Simulation summary

SbPoCl (#186)
functional: r2SCAN+rVV10
mean phonon frequency (Sb): 103 cm-1
mean phonon frequency (Po): 77 cm-1
mean phonon frequency (Cl): 106 cm-1

CaFe2O4 (Cmcm)
functional: r2SCAN+U
mean phonon frequency (Ca): 242 cm-1
mean phonon frequency (Fe): 236 cm-1
mean phonon frequency (O): 411 cm-1

CuAl₃As₂Se₂ (#115)
functional: DFT-r2SCAN
mean phonon frequency (Cu): 116 cm-1
mean phonon frequency (Al): 304 cm-1
mean phonon frequency (As): 179 cm-1
mean phonon frequency (Se): 158 cm-1

β-AlF₃
functional: DFT-r2SCAN
mean phonon frequency (Al): 467 cm-1
mean phonon frequency (F): 362 cm-1

CaB2C2 (I4/mcm)
functional: DFT-r2SCAN
mean phonon frequency (Ca): 210 cm-1
mean phonon frequency (B): 748 cm-1
mean phonon frequency (C): 688 cm-1

LBO (LiB₃O₅) (#33)
functional: DFT-r2SCAN
mean phonon frequency (Li): 347 cm-1
mean phonon frequency (B): 905 cm-1
mean phonon frequency (O): 590 cm-1

Eu₂H₃Cl (#164)
functional: DFT-r2SCAN
mean phonon frequency (Eu): 89 cm-1
mean phonon frequency (H): 856 cm-1
mean phonon frequency (Cl): 146 cm-1

La₂MnO₆ (#15)
functional: r2SCAN+U
mean phonon frequency (La): 133 cm-1
mean phonon frequency (Mn): 405 cm-1
mean phonon frequency (O): 393 cm-1

Ba2CuO2Cl (R-3m)
functional: DFT-r2SCAN
mean phonon frequency (Ba): 96 cm-1
mean phonon frequency (Cu): 170 cm-1
mean phonon frequency (O): 366 cm-1
mean phonon frequency (Cl): 126 cm-1

Cu₂GaCrO₄ (#164)
functional: r2SCAN+U
mean phonon frequency (Cu): 166 cm-1
mean phonon frequency (Ga): 238 cm-1
mean phonon frequency (Cr): 320 cm-1
mean phonon frequency (O): 506 cm-1

Cu3Au-type MnPt₃
functional: DFT-r2SCAN
mean phonon frequency (Mn): 194 cm-1
mean phonon frequency (Pt): 122 cm-1

MgIn2HfO6 (R3)
functional: DFT-r2SCAN
mean phonon frequency (Mg): 306 cm-1
mean phonon frequency (In): 173 cm-1
mean phonon frequency (Hf): 157 cm-1
mean phonon frequency (O): 434 cm-1

AgScHfS₄ (#74)
functional: DFT-r2SCAN
mean phonon frequency (Ag): 85 cm-1
mean phonon frequency (Sc): 204 cm-1
mean phonon frequency (Hf): 105 cm-1
mean phonon frequency (S): 252 cm-1

TiAl2 (I41/amd)
functional: DFT-r2SCAN
mean phonon frequency (Ti): 234 cm-1
mean phonon frequency (Al): 280 cm-1

CaB₅O₇F₃ (#36)
functional: DFT-r2SCAN
mean phonon frequency (Ca): 197 cm-1
mean phonon frequency (B): 902 cm-1
mean phonon frequency (O): 605 cm-1
mean phonon frequency (F): 353 cm-1

Bi5Ga3Cl12 (R-3c)
functional: r2SCAN+rVV10
mean phonon frequency (Bi): 71 cm-1
mean phonon frequency (Ga): 193 cm-1
mean phonon frequency (Cl): 161 cm-1

BaYAgTe₂S (#63)
functional: r2SCAN+rVV10
mean phonon frequency (Ag): 85 cm-1
mean phonon frequency (Ba): 82 cm-1
mean phonon frequency (Y): 125 cm-1
mean phonon frequency (Te): 102 cm-1
mean phonon frequency (S): 209 cm-1

Sr₂Fe₂OSe₂F₂ (#139)
functional: DFT-r2SCAN
mean phonon frequency (Sr): 129 cm-1
mean phonon frequency (Fe): 153 cm-1
mean phonon frequency (O): 339 cm-1
mean phonon frequency (Se): 135 cm-1
mean phonon frequency (F): 258 cm-1

MgCN₂ (#194)
functional: DFT-r2SCAN
mean phonon frequency (Mg): 291 cm-1
mean phonon frequency (C): 890 cm-1
mean phonon frequency (N): 604 cm-1

Sn2ClF3 (P213)
functional: DFT-r2SCAN
mean phonon frequency (Sn): 109 cm-1
mean phonon frequency (Cl): 107 cm-1
mean phonon frequency (F): 259 cm-1

Ni5O8 (R-3m)
functional: r2SCAN+U
mean phonon frequency (Ni): 319 cm-1
mean phonon frequency (O): 507 cm-1

BiNiO(AsO4) (P-1)
functional: r2SCAN+U
mean phonon frequency (Bi): 110 cm-1
mean phonon frequency (Ni): 216 cm-1
mean phonon frequency (As): 329 cm-1
mean phonon frequency (O): 449 cm-1

Cd2ZrF8·6H2O (C2/c)
functional: r2SCAN+rVV10
mean phonon frequency (Cd): 123 cm-1
mean phonon frequency (Zr): 247 cm-1
mean phonon frequency (O): 425 cm-1
mean phonon frequency (H): 1699 cm-1
mean phonon frequency (F): 282 cm-1

Sm₂MgGe₂ (#127)
functional: DFT-r2SCAN
mean phonon frequency (Sm): 108 cm-1
mean phonon frequency (Mg): 197 cm-1
mean phonon frequency (Ge): 153 cm-1

BaZnO₂ (#62)
functional: DFT-r2SCAN
mean phonon frequency (Ba): 105 cm-1
mean phonon frequency (Zn): 174 cm-1
mean phonon frequency (O): 348 cm-1

Sr₂CuRhO₅ (#36)
functional: DFT-r2SCAN
mean phonon frequency (Sr): 144 cm-1
mean phonon frequency (Cu): 187 cm-1
mean phonon frequency (Rh): 232 cm-1
mean phonon frequency (O): 395 cm-1

triclinic CaGe₂O₅
functional: DFT-r2SCAN
mean phonon frequency (Ca): 219 cm-1
mean phonon frequency (Ge): 292 cm-1
mean phonon frequency (O): 482 cm-1

TiGeSb (P4/nmm)
functional: DFT-r2SCAN
mean phonon frequency (Ti): 228 cm-1
mean phonon frequency (Ge): 166 cm-1
mean phonon frequency (Sb): 121 cm-1

Ge₄Te₃Se (#160)
functional: r2SCAN+rVV10
mean phonon frequency (Ge): 115 cm-1
mean phonon frequency (Te): 96 cm-1
mean phonon frequency (Se): 119 cm-1

FeIn(AsO₄)₂ (#119)
functional: r2SCAN+U
mean phonon frequency (Fe): 188 cm-1
mean phonon frequency (In): 170 cm-1
mean phonon frequency (As): 331 cm-1
mean phonon frequency (O): 459 cm-1

Ca₃RuO₆ (#14)
functional: DFT-r2SCAN
mean phonon frequency (Ca): 210 cm-1
mean phonon frequency (Ru): 265 cm-1
mean phonon frequency (O): 388 cm-1

GeSi₆₄ (#215)
functional: DFT-r2SCAN
mean phonon frequency (Ge): 96 cm-1
mean phonon frequency (Si): 326 cm-1